| compound | symmetry | system | functional | d_min(Ni-Ag) [angstrom] | offset Δr(Ni) from the lattice site [angstrom] |
|---|---|---|---|---|---|
| elemental silver | Fm-3m, no. 225 | In_Ag–Ni_Ag defect pair, 5.03 Å pair in a 108-site cell, parent sites 5.03 Å apart, 2 host atoms common to both first shells | DFT-r2SCAN | 2.83 | 0.02 |